We ran ωB97X-D3(BJ) on gaseous BCl(OEt) (name: chloro(ethoxo)boron) and found that its B–Cl interatomic distance is 1.752 Å, its B–O interatomic distance is 1.327 Å and its chlorine–boron–oxygen angle is 123 deg.
We ran ωB97X-D3(BJ) on gaseous BCl⁺ (doublet, cation of: boron monochloride) and found that its B–Cl interatomic distance is 1.598 Å.